Computed values

| Crystal | Space group | Case | Theory | Calculated Eg [eV] |
|---|---|---|---|---|
| Na3GaI4 | No. 139 | (1 0 0) face, d_slab = 16.0 Å | HSE06 hybrid DFT | 3.06 |